With r²SCAN, we obtain for an H atom (of a hydroxyl; nearest O at 0.987 and 1.69 Å; its O has Ga at 1.89 Å (which has 5 O), Ga at 1.99 Å (4 O)) at interstitial H (charge -1; as a hydroxyl; nearest metals Ga at 2.4 Å, Ga at 2.5 Å, Ga at 2.7 Å, Ga at 2.7 Å and Ga at 2.8 Å) in amorphous-phase Ga2O3 (remark: such values missed their lab check, which had only other elements; a learned potential made the glass; metals trap two of the electrons) a ²H quadrupole coupling C_Q (eQV_zz/h) of 0.222 MHz and an asymmetry parameter η of the electric field gradient tensor of 0.08.
Calculations on an H atom (of a hydroxyl; nearest O at 0.969 and 2.27 Å; its O has Ga at 1.88 Å (which has 4 O), Zn at 2.07 Å (5 O)) at interstitial H (charge +1; as a hydroxyl; nearest metals Ga at 2.4 Å, Zn at 2.5 Å, Ga at 2.8 Å, Zn at 2.9 Å and Ga at 3.1 Å) in amorphous mixed oxide of indium, gallium and zinc in the atomic proportions 3:2:1 with HSE06 on r2SCAN geometries (remark: such values missed their lab check, which had only other elements; a learned potential made the glass) yield a ²H quadrupole coupling C_Q (eQV_zz/h) of 0.291 MHz and an asymmetry parameter η of the electric field gradient tensor of 0.05.
Calculations on an H atom (neighbours Zn at 1.57 Å (which has 3 O), In at 2.08 Å (5 O); nearest O at 2.38 and 2.53 Å) at an O vacancy holding one H (charge -1; as H on metal; the missing O was bonded to 3 In and 1 Zn; nearest metals In at 2.0 Å, In at 2.0 Å, Zn at 2.3 Å, In at 2.7 Å and Zn at 3.2 Å) in amorphous In-Ga-Zn oxide (In:Ga:Zn = 4:2:3) with r²SCAN (remark: such values missed their lab check, which had only other elements; a learned potential made the glass; it may ionize in a larger cell; metals trap two of the electrons, and in HSE06 such forms are almost never as stable as charge +1) yield a ²H quadrupole coupling C_Q (eQV_zz/h) of 0.066 MHz and an asymmetry parameter η of the electric field gradient tensor of 0.20.
With LAK on r2SCAN geometries, we obtain for an H atom (of a hydroxyl; nearest O at 0.978 and 1.82 Å; its O has In at 2.12 Å (which has 6 O), In at 2.14 Å (6 O)) at interstitial H (charge +1; as a hydroxyl; nearest metals Zn at 2.3 Å, In at 2.5 Å, In at 2.6 Å, In at 2.8 Å and In at 2.9 Å) in In-Zn-O in the amorphous phase (In:Zn at. ratio 1:2) (remark: such values missed their lab check, which had only other elements; a learned potential made the glass) a ²H quadrupole coupling C_Q (eQV_zz/h) of 0.248 MHz and an asymmetry parameter η of the electric field gradient tensor of 0.07.
With LAK on r2SCAN geometries, we obtain for an H atom (neighbours Ga at 1.58 Å (which has 3 O); nearest O at 2.69 and 2.69 Å) at an O vacancy holding one H (charge +1; as H on metal; the missing O was bonded to 2 In and 1 Ga; nearest metals Ga at 1.8 Å, In at 2.5 Å, In at 2.5 Å, Zn at 3.2 Å and In at 3.6 Å) in amorphous mixed oxide of indium, gallium and zinc in the atomic proportions 5:1:6 (remark: such values missed their lab check, which had only other elements; a learned potential made the glass) a ²H quadrupole coupling C_Q (eQV_zz/h) of 0.074 MHz and an asymmetry parameter η of the electric field gradient tensor of 0.15.
Calculations on an H atom (of a hydroxyl; nearest O at 0.988 and 1.70 Å; its O has Ga at 1.90 Å (which has 3 O), Zn at 1.95 Å (4 O)) at interstitial H (charge -1; as a hydroxyl; nearest metals Ga at 2.3 Å, Zn at 2.5 Å, Ga at 2.7 Å, Zn at 2.8 Å and Ga at 2.9 Å) in amorphous Ga-Zn oxide (Ga:Zn = 2:1) with LAK on r2SCAN geometries (remark: such values missed their lab check, which had only other elements; a learned potential made the glass; metals trap two of the electrons) yield a ²H quadrupole coupling C_Q (eQV_zz/h) of 0.217 MHz and an asymmetry parameter η of the electric field gradient tensor of 0.09.
Calculations on an H atom (of a hydroxyl; nearest O at 0.984 and 1.87 Å; its O has Ga at 1.92 Å (which has 3 O), Zn at 2.09 Å (4 O), Zn at 2.11 Å (4 O)) at an O vacancy holding two H (charge +2; as one H on metal and a hydroxyl; the missing O was bonded to 1 Ga and 3 Zn; nearest metals Ga at 1.6 Å, Zn at 2.1 Å, Zn at 2.1 Å, Zn at 2.6 Å and In at 3.4 Å) in amorphous In-Ga-Zn oxide (In:Ga:Zn = 1:3:6) with LAK on r2SCAN geometries (remark: such values missed their lab check, which had only other elements; a learned potential made the glass) yield a ²H quadrupole coupling C_Q (eQV_zz/h) of 0.240 MHz and an asymmetry parameter η of the electric field gradient tensor of 0.05.
With r²SCAN, we obtain for an H atom (neighbours Ga at 1.55 Å (which has 3 O); nearest O at 2.48 and 2.65 Å) at an O vacancy holding two H (charge 0; as two H on metals; the missing O was bonded to 2 Ga; nearest metals Ga at 1.7 Å, Ga at 1.9 Å, Ga at 2.6 Å, In at 3.4 Å and In at 3.5 Å) in In-Ga-O in the amorphous phase (In:Ga at. ratio 1:2) (remark: such values missed their lab check, which had only other elements; a learned potential made the glass; includes a lasting rearrangement of the glass) a ²H quadrupole coupling C_Q (eQV_zz/h) of 0.082 MHz and an asymmetry parameter η of the electric field gradient tensor of 0.10.
With LAK on r2SCAN geometries, we obtain for an H atom (neighbours In at 1.89 Å (which has 5 O), In at 2.20 Å (5 O); nearest O at 2.53 and 2.66 Å) at interstitial H (charge -1; as H on metal; nearest metals In at 1.9 Å, In at 2.2 Å, Ga at 2.8 Å, Zn at 2.9 Å and In at 2.9 Å) in amorphous In-Ga-Zn oxide (In:Ga:Zn = 3:1:1) (remark: such values missed their lab check, which had only other elements; a learned potential made the glass; usually not the lowest form at this charge) a ²H quadrupole coupling C_Q (eQV_zz/h) of 0.033 MHz and an asymmetry parameter η of the electric field gradient tensor of 0.54.
Calculations on an H atom (neighbours Ga at 1.66 Å (which has 4 O), Zn at 1.84 Å (4 O); nearest O at 2.47 and 2.49 Å) at an O vacancy holding one H (charge -1; as H on metal; the missing O was bonded to 2 Ga and 1 Zn; nearest metals Zn at 1.7 Å, Ga at 1.9 Å, Zn at 2.5 Å, Zn at 3.0 Å and Ga at 3.1 Å) in Ga-Zn-O in the amorphous phase (Ga:Zn at. ratio 1:1) with HSE06 on r2SCAN geometries (remark: such values missed their lab check, which had only other elements; a learned potential made the glass; metals trap two of the electrons; includes a lasting rearrangement of the glass) yield a ²H quadrupole coupling C_Q (eQV_zz/h) of 0.044 MHz and an asymmetry parameter η of the electric field gradient tensor of 0.85.
With r²SCAN, we obtain for an H atom (neighbours In at 1.89 Å (which has 4 O), In at 1.98 Å (6 O); nearest O at 2.41 and 2.48 Å) at interstitial H (charge -1; as H on metal; nearest metals In at 1.9 Å, In at 2.0 Å, In at 2.9 Å, Zn at 3.1 Å and Zn at 3.4 Å) in In-Zn-O in the amorphous phase (In:Zn at. ratio 5:1) (remark: such values missed their lab check, which had only other elements; a learned potential made the glass; usually not the lowest form at this charge) a ²H quadrupole coupling C_Q (eQV_zz/h) of 0.032 MHz and an asymmetry parameter η of the electric field gradient tensor of 0.82.
Calculations on an H atom (neighbours In at 1.90 Å (which has 5 O), In at 2.00 Å (5 O); nearest O at 2.71 and 2.72 Å) at an O vacancy holding one H (charge -1; as H on metal; the missing O was bonded to 2 In and 2 Zn; nearest metals In at 2.2 Å, In at 2.3 Å, Zn at 2.4 Å, Ga at 2.9 Å and Zn at 3.0 Å) in amorphous mixed oxide of indium, gallium and zinc in the atomic proportions 2:1:3 with LAK on r2SCAN geometries (remark: such values missed their lab check, which had only other elements; a learned potential made the glass; it may ionize in a larger cell; metals trap two of the electrons, and in HSE06 such forms are almost never as stable as charge +1) yield a ²H quadrupole coupling C_Q (eQV_zz/h) of 0.036 MHz and an asymmetry parameter η of the electric field gradient tensor of 0.69.
With r²SCAN, we obtain for an H atom (neighbours Ga at 1.54 Å (which has 3 O), In at 2.02 Å (6 O); nearest O at 2.27 and 2.38 Å) at an O vacancy with one H 3.2 Å away (charge -1; as H on metal; the missing O was bonded to 1 In and 2 Ga; the metals nearest to the vacant site are In at 1.7 Å, Ga at 1.7 Å, Ga at 2.2 Å, Ga at 2.6 Å and Ga at 3.5 Å) in In-Ga-O in the amorphous phase (In:Ga at. ratio 1:1) (remark: such values missed their lab check, which had only other elements; a learned potential made the glass; metals trap two of the electrons, and in HSE06 such forms are almost never as stable as charge +1; includes a lasting rearrangement of the glass) a ²H quadrupole coupling C_Q (eQV_zz/h) of 0.093 MHz and an asymmetry parameter η of the electric field gradient tensor of 0.21.
With r²SCAN, we obtain for an H atom (of a hydroxyl; nearest O at 1.043 and 1.41 Å; its O has Ga at 1.83 Å (which has 4 O), In at 2.15 Å (6 O)) at interstitial H (charge -1; as a hydroxyl; nearest metals Ga at 2.4 Å, Ga at 2.5 Å, In at 2.6 Å, Ga at 2.8 Å and In at 3.2 Å) in amorphous mixed oxide of indium, gallium and zinc in the atomic proportions 2:3:1 (remark: such values missed their lab check, which had only other elements; a learned potential made the glass; the structure isn't a minimum in HSE06; metals trap two of the electrons, and in HSE06 such forms are almost never as stable as charge +1) a ²H quadrupole coupling C_Q (eQV_zz/h) of 0.115 MHz and an asymmetry parameter η of the electric field gradient tensor of 0.25.
Calculations on an H atom (neighbours Ga at 1.65 Å (which has 4 O), Ga at 1.80 Å (4 O); nearest O at 2.33 and 2.37 Å; H at 2.00 Å) at an O vacancy with two H 4.0 and 5.8 Å away (charge +2; as one H on metal and a hydroxyl; the missing O was bonded to 3 Ga; the metals nearest to the vacant site are Ga at 2.1 Å, Ga at 2.2 Å, Ga at 2.6 Å, Ga at 2.8 Å and Ga at 3.0 Å) in In-Ga-O in the amorphous phase (In:Ga at. ratio 1:5) with HSE06 on r2SCAN geometries (remark: such values missed their lab check, which had only other elements; a learned potential made the glass; includes a lasting rearrangement of the glass) yield a ²H quadrupole coupling C_Q (eQV_zz/h) of 0.057 MHz and an asymmetry parameter η of the electric field gradient tensor of 0.73.
With r²SCAN, we obtain for an H atom (of a hydroxyl; nearest O at 0.979 and 2.02 Å; its O has Zn at 2.04 Å (which has 4 O), Zn at 2.05 Å (4 O), In at 2.14 Å (5 O)) at interstitial H (charge +1; as a hydroxyl; nearest metals In at 2.5 Å, Zn at 2.5 Å, Zn at 2.6 Å, Zn at 2.8 Å and Zn at 2.8 Å) in In-Zn-O in the amorphous phase (In:Zn at. ratio 1:5) (remark: such values missed their lab check, which had only other elements; a learned potential made the glass; includes a lasting rearrangement of the glass) a ²H quadrupole coupling C_Q (eQV_zz/h) of 0.252 MHz and an asymmetry parameter η of the electric field gradient tensor of 0.06.
With r²SCAN, we obtain for an H atom (of a hydroxyl; nearest O at 1.022 and 1.49 Å; its O has In at 2.18 Å (which has 6 O), In at 2.20 Å (6 O), In at 2.24 Å (6 O)) at interstitial H (charge +1; as a hydroxyl; nearest metals In at 2.4 Å, In at 2.4 Å, In at 2.8 Å, In at 2.9 Å and In at 2.9 Å) in amorphous In-Ga oxide (In:Ga = 3:1) (remark: such values missed their lab check, which had only other elements; a learned potential made the glass) a ²H quadrupole coupling C_Q (eQV_zz/h) of 0.144 MHz and an asymmetry parameter η of the electric field gradient tensor of 0.16.
Calculations on an H atom (neighbours Ga at 1.64 Å (which has 4 O), Ga at 1.92 Å (4 O); nearest O at 2.30 and 2.46 Å) at an O vacancy holding one H (charge -1; as H on metal; the missing O was bonded to 1 In and 2 Ga; nearest metals In at 1.8 Å, Ga at 1.8 Å, Ga at 2.4 Å, Ga at 3.2 Å and Ga at 3.3 Å) in amorphous In-Ga-Zn oxide (In:Ga:Zn = 1:4:1) with LAK on r2SCAN geometries (remark: such values missed their lab check, which had only other elements; a learned potential made the glass; metals trap two of the electrons, and in HSE06 such forms are almost never as stable as charge +1) yield a ²H quadrupole coupling C_Q (eQV_zz/h) of 0.058 MHz and an asymmetry parameter η of the electric field gradient tensor of 0.43.